formula & space group & system & method & remark & energy of formation for net charge -1 with the electron chemical potential at the VBM [eV] & formation energy for E$_F$ in the middle of the band gap [eV] \\
\hline
Al$_4$Sb$_3$As & P$\bar{4}$3m & Be replacing Al, ordered phase of the alloy, optimal growth conditions for incorporation, chemical potentials of 0 eV (Be) and -0.48 eV (Al) relative to their elemental references & r2SCAN+rVV10 with HSE06 band edges & not checked against measurements & 1.03 & 0.31 \\